DFT results

Within RPBE, the NiCo₄MnMg₃(010) surface (space group No. 74) is found to have an energy of nitrogen adsorption with the revised Perdew–Burke–Ernzerhof (RPBE) functional of -0.42 eV.

Ag₂LiCs₃TeS₂ (space group No. 11) (start: r²SCAN) was studied in G₀W₀@r²SCAN, where its smallest direct quasiparticle gap from G0W0 on top of r2SCAN equals 2.61 eV and its energy difference between the lowest direct and fundamental quasiparticle gaps (G₀W₀, r²SCAN starting point) equals 0.04 eV.

Within r²SCAN+rVV10, Sr2Ta2O7 (space group Cmc21) is found to have a bulk elastic modulus of 117 GPa.

Within DFT-PBEsol, ZnMo₂N (space group No. 194) is found to have an atomic volume of 12.4 Å³ per atom.